[DFT-HSE06] 2H-MoSe2 (space group P63/mmc), interstitial W (remark: this charge state isn't settled): shortest W–Se bond length, q = +3 = 2.55 Å, shortest W–Se bond length, q = +2 = 2.55 Å, shortest W–Se bond length, q = 0 = 2.30 Å